(110) Co4 Ni3 Ru1 surface [Pmm2], 4.1 Å thick film by hybrid DFT (HSE06) (remark: doubtful) → electron work function 4.59 eV
(100) ordered HfTa0.5Nb0.5Ge surface [Immm], 3.8 Å thick film by HSE03 → electron work function 3.90 eV
Ti3SiC [Pnma], (001) surface, 17.6 Å film by DFT (r2SCAN) → electron work function 4.03 eV
Ba4 P1 Pt1, (001) film, roughly 10 angstroms thick, using the ordered phase's crystallographic axes, outermost platinum atoms replaced by palladium by hybrid DFT (HSE06) → electron work function 2.32 eV
ScMn4P2 [P42/mnm], (001) surface, 9.1 Å film by DFT-PBEsol (remark: doubtful) → electron work function 4.44 eV
In1 Sb1 Se3, lead-on-indium substitution (Pb(In)) in a sheet, substituted fraction x = 1/4 by DFT-PBEsol (remark: doubtful) → electron work function 5.27 eV
(100) Co1 Ir1 Si2 Sr1 surface [I-4m2], 4.0 Å thick film by optB88-vdW → electron work function 3.42 eV
(110) In2 Mg1 Rh3 surface [P4/mmm], 9.0 Å thick film by DFT-PBEsol → electron work function 4.51 eV
(110) Cu1 Mg1 Ni1 Y1 surface [F-43m], 9.2 Å thick film by hybrid DFT (HSE06) → electron work function 2.95 eV
ScZr2Ni2 [P4/mbm], (100) surface, 3.6 Å film by hybrid DFT (HSE06) → electron work function 3.37 eV
(100) Fe7 Ni3 surface [C2/m], 6.3 Å thick film by DFT (r2SCAN) → electron work function 4.20 eV
(100) Fe1 Ni3 surface [P4/nmm], 6.1 Å thick film by DFT-PBEsol → electron work function 4.53 eV
(11-20) S1 Sc2 Si1 surface [R-3m], 7.4 Å thick film by hybrid DFT (HSE06) (remark: doubtful: this k-mesh is coarse for a metal) → electron work function 4.01 eV
(100) Fe2 Ga1 Ni1 surface [I4/mmm], 6.9 Å thick film by BEEF-vdW → electron work function 4.62 eV
(100) Al1 Ca6 Zn1 surface [I4/mmm], 13.2 Å thick film by DFT (r2SCAN) → electron work function 2.96 eV
(100) Ca1 Ga2 Pt2 surface [P4/nmm], 8.2 Å thick film by DFT (LDA) → electron work function 4.06 eV
(100) Ni5 Pt2 surface [C2/m], 7.9 Å thick film by DFT (r2SCAN) → electron work function 4.83 eV
(11-20) C2 Hf3 Nb1 Si2 surface [P3m1], 4.8 Å thick film by optB88-vdW → electron work function 3.65 eV
Ni2AgIn2 [P-3m1], (10-10) surface, 11.2 Å film by hybrid DFT (HSE06) → electron work function 4.18 eV
Sc2Ti2Sn2N [I4/mmm], (001) surface, 14.7 Å film by TASK → electron work function 2.96 eV
(001) Br4 Cl2 Ru1 Tl2 surface [C2/m], 11.7 Å thick film by DFT-PBEsol → electron work function 5.66 eV
(110) In1 Pd1 Pt1 Zr1 surface [F-43m], 6.9 Å thick film by DFT-PBEsol → electron work function 4.16 eV
(001) uranium dodecaboride surface [Fm-3m], 7.4 Å thick film by r2SCAN+rVV10 → electron work function 5.30 eV; vs lab value: UB12 (Fm-3m): work function = 2.96 eV (298 K)
(11-20) As1 Pt1 Sr1 surface [P-6m2], 4.3 Å thick film by hybrid DFT (HSE06) → electron work function 3.77 eV
Pt6Cu5Sb [Immm], (001) surface, 17.8 Å film by DFT-PBEsol → electron work function 5.22 eV
Cu1 Pt2, (0001) film, thickness ≈ 13 Å, Pd substituted for the outermost Pt by DFT (LDA) → electron work function 5.64 eV
(100) Ge1 Ta1 Y1 surface [P4/nmm], 10.0 Å thick film by r2SCAN+SOC → electron work function 3.76 eV
(110) Ag8 Y1 surface [I4/mmm], 18.6 Å thick film by rev-vdW-DF2 → electron work function 4.48 eV
(001) Ga2 Pt1 Zr1 surface [Pnma], 19.7 Å thick film by DFT-PBEsol → electron work function 4.00 eV
BaSr4Ca8 [C2/m], (110) surface, 10.3 Å film by optB88-vdW → electron work function 2.67 eV
Sn1 Zr8, (110) film, around 14 Å thick, {100} surface in the parent cubic setting, substitutional Hf on the outermost Zr sites by DFT (r2SCAN) → electron work function 4.07 eV
titanium monoselenide, (11-20) film, thickness ≈ 8 Å, Te substituted for the outermost Se by HISS (remark: doubtful: this k-mesh is coarse for a metal) → electron work function 4.10 eV